crystal, symmetry, theory, remark, energy of mixing from Sc2IrNi3 and Sc2IrPt3 in the R-3m structure [meV/atom]
IrNiPt2Sc2, #12, PET-OMat-S (machine-learned potential), doubtful: the cell and its end members may not have kept one structure, -48.23